DFT results

Calculations on Bi$_2$LiKO$_6$ [R32, no. 155] with MACE-MPA-0 (machine-learned potential) (remark: doubtful: the cell and its end members may not have kept one structure) yield a mixing energy relative to LiBiO$_3$ and KBiO$_3$ in the R$\bar{3}$c structure of 57.46 meV atom⁻¹.